First-principles data

HSE06 gives Ru2Br5Cl [No. 38] a theoretical least direct gap of 1.21 eV, a theoretical band gap with spin-orbit coupling of 0.91 eV and a theoretical least direct gap with spin-orbit coupling of 1.17 eV.

r2SCAN predicts that Mg5Ir6Sn [No. 65] has a states at Fermi level with spin-orbit coupling of 0.46 per eV per atom.

r2SCAN+rVV10 predicts that Cs4LaAc3S8 [No. 166] has a bulk over shear modulus of 1.86, a longitudinal sound speed of 3.71 km/s, a transverse sound speed of 2.07 km/s, a mean sound speed of 2.31 km/s, a Debye temperature of 212 K and a minimum lattice thermal conductivity of 0.42 W/(m K).

r2SCAN gives BaGe2 [P-3m1] an interband ε2 (3 eV) of 19 and an interband ε2 (5 eV) of 9.1.

r2SCAN shifted to the HSE06 gap gives PrPm2N3 [No. 164] a refractive index at long wavelengths of 3.71, an electronic permittivity of 13.8, a refractive index at 589 nm of 2.69, a birefringence at long wavelengths of 0.010, a birefringence at 589 nm of 0.003 and an onset of direct absorption at 1 per μm of 0.73 eV.

r2SCAN gives Ti5PdPt2 [No. 115] a states at Fermi level with spin-orbit coupling of 0.72 per eV per atom.

r2SCAN+U shifted to the HSE06 gap predicts that CuCoMnO4 [No. 91] has a refractive index at long wavelengths of 3.53, an electronic permittivity of 12.4, a refractive index at 589 nm of 1.88, a birefringence at long wavelengths of 0.007, a birefringence at 589 nm of 0.237 and an onset of direct absorption at 1 per μm of 1.20 eV.

r2SCAN+rVV10 gives GaS [No. 187] a distance to the next valence band of 1.04 eV.

r2SCAN gives double perovskite Sr2CdTeO6 an electrons per atom (filled shells, O 2p) of 5.2 and a band centre from the valence band top (filled shells, O 2p) of -1.77 eV.

r2SCAN predicts that Nb2Pt2InAl [No. 6] has a mean Bader basin volume (Nb) of 15.3 Å³, a mean Bader basin volume (Pt) of 29.1 Å³, a mean Bader basin volume (In) of 19.2 Å³ and a mean Bader basin volume (Al) of 7.8 Å³.

r2SCAN gives Ta4C2AsP [No. 187] a states at Fermi level with spin-orbit coupling of 0.30 per eV per atom.

r2SCAN predicts that Li4PtCdPb2 [No. 115] has a states at Fermi level with spin-orbit coupling of 0.28 per eV per atom.